According to DFT (PBE), Al3Co2InMn2 in Fmmm has a mean interatomic distance between indium and its 8 nearest neighbouring atoms of 2.580 Å.